First-principles data

crystal	space group	system	functional	remark	substitution energy E_sub [eV]
rhombohedral SrHfC3N6	R3	Sc substitutional on Sr (ScSr), 1 in 4	PBE	doubtful: it includes the strain energy of another functional's geometry	1.84